Simulation summary

| compound | space group | system | method | remark | result |
|---|---|---|---|---|---|
| Co3RhSe8 | C2/m | - | r2SCAN+rVV10 | - | absorption cross section per particle volume (C_abs/V) for a small sphere immersed in water, 400 to 700 nm 17 μm²/μm³; absorption cross section per particle volume (C_abs/V) for a small sphere immersed in water, 700 to 1350 nm 7.0 μm²/μm³ |
| Sr2LaPd4Sn3 | P-4m2 | Mössbauer signal from 119Sn nuclei | r²SCAN | - | mean isomer shift δ with respect to CaSnO3 or SnO2 1.79 mm/s |
| LaPd2Al8 | C2/m | - | r²SCAN | - | theoretical energy band gap 0.0 eV |
| MgV4Sb2(PO4)6 | C2 | - | r2SCAN+U | - | energy above the convex hull 119 meV per atom; density 3.58 g/cm3; formation energy with SOC -2.353 eV atom⁻¹ |
| La3AgAu | Cmcm | - | r²SCAN | metallic, and in good metals electrons carry most of the heat | Pugh's ratio B/G 2.24; longitudinal wave speed cL 2.98 km/s; shear wave velocity 1.58 km/s; average sound velocity 1.76 km/s; θD 170 K; κph,min 0.36 W/(m K) |
| FeCo4Al5 | P4/mmm | - | r²SCAN | - | maximum sphere-projected spin moment 2.08 Bohr magnetons |
| Zr6P2S | C2/m | - | r²SCAN | - | avg. Bader vol. (Zr) 18.2 Å3; avg. Bader vol. (P) 22.9 Å3; avg. Bader vol. (S) 20.1 Å3 |
| ScZnInSn | Pmmm | - | r²SCAN | - | N(EF) 0.45 per eV per atom |